pristine Ir(111), band of the Ir-C stretch of CH3 bonded to Ir (one mode per cell) at the reacting site before the step Me* → CH2* + H* (earlier: Me is adsorbed alone), 1.0 nm² supercell | rev-vdW-DF2 (remark: such values missed their lab check in r2SCAN+rVV10) | harmonic wavenumber: 492 cm-1